Crystal & Symmetry & Case & Functional & Remark & Result \\
\hline
YScF$_{6}$ & P2$_{1}$/m, No. 11 & - & DFT-r2SCAN & - & calculated bandgap energy 6.62 eV \\
Zr$_{2}$Nb$_{4}$Mn$_{12}$Ga$_{9}$C$_{9}$ & C2/m, No. 12 & - & DFT-PBEsol & - & shear modulus of elasticity 108 GPa; Young's modulus 271 GPa \\
RuSi$_{2}$O$_{6}$ & P2$_{1}$/c, No. 14 & - & DFT-r2SCAN & - & density 3.78 g/cm^3; E$_{compound}$ − E$_{competing}$ phases 97 meV atom⁻¹; cohesive energy E$_{c}$ 5.95 eV atom⁻¹; total density of states (TDOS) at E$_{F}$ 0.15 per eV per atom \\
K$_{3}$RhO$_{2}$ & Pnma, No. 62 & - & DFT-r2SCAN & - & density 3.14 g/cm^3; E$_{compound}$ − E$_{competing}$ phases -14 meV atom⁻¹; cohesive energy E$_{c}$ 3.38 eV atom⁻¹ \\
Ni$_{4}$Pd & I4/m, No. 87 & - & r2SCAN+rVV10 & - & shear modulus of elasticity 89 GPa; Young's modulus 236 GPa \\
HfNbMn$_{3}$Ga & P6$_{3}$mc, No. 186 & (10$\bar{1}$0) surface & DFT-r2SCAN & - & electron work function 4.06 eV \\
Li2Mn2GaTe5 & C2 & - & DFT-r2SCAN & - & maximum local magnetic moment 4.26 μB; μ_0M_s 0.34 T; magnitude of the spin polarization at the Fermi level 100 %; magnetic energy difference ΔE = E$_{other}$ − E$_{FM}$ (lowest-energy other order) 29 meV per magnetic atom \\
In$_{2}$BiSb & Cmmm, No. 65 & (331) surface & r2SCAN+rVV10 & perhaps lowered by a distortion & surface energy σ 0.38 J/m² \\